Computed values

NaCuCl2 (space group Amm2); PET-OMAD-S (machine-learned potential); E_form -0.99 eV per atom